{"formula": "Mg2Zn2H5F3", "sg": "No. 8", "xc": "DFT (PBE)", "remark": "doubtful: the cell and its end members may not have kept one structure", "excess enthalpy over a mechanical mixture of P-421m MgZnF4 and P-421m MgZnH4 [meV atom⁻¹]": -2.732}